1. amorphous MoO3 with 4.1 × 10¹⁴ OH/cm² (model of Mo native oxide), reaction Hf(NMe2)4 → Hf(NMe2)3* + NMe2* (Hf(NMe2)4 = tetrakis(dimethylamido)hafnium) at a full inhibitor layer of aniline (bound by aniline + OH* → C6H6N* + H2O; 2.7 per nm²), 1.46 nm² supercell, gas pressure 10 Pa: transition-state theory on r2SCAN+rVV10 (remark: not checked against measurements; a structure isn't fully relaxed; from a constrained structure, not a true saddle; one patch of a glass that a learned potential made; with estimated vibrations) log10(A / s⁻¹) for the reaction from the adsorbed state at 250 °C 11.2, base-10 logarithm of the unimolecular rate constant from the adsorbed state in s⁻¹ at 250 °C 8.3
2. reduced-density amorphous InGaZnO4 (ρ = 4.75 g cm⁻³), H atom (neighbours Zn at 1.63 Å (which has 2 O), In at 1.97 Å (5 O); nearest O at 2.86 and 2.88 Å) at an O vacancy holding one H (charge 0; as H on metal; the missing O was bonded to 2 In and 1 Zn; nearest metals Zn at 1.7 Å, In at 2.3 Å, In at 2.4 Å, Ga at 3.2 Å and Ga at 3.7 Å): HSE06 on r2SCAN geometries (remark: not checked against measurements; a learned potential made the glass; this form is never the stable one in HSE06) one-third of the trace of the ¹H hyperfine tensor 83 MHz, A_min(¹H) (hyperfine principal value of smallest magnitude) 78.0 MHz, ¹H A-tensor principal value (middle by absolute value) 79.0 MHz, largest-magnitude principal value of the ¹H hyperfine tensor 92.0 MHz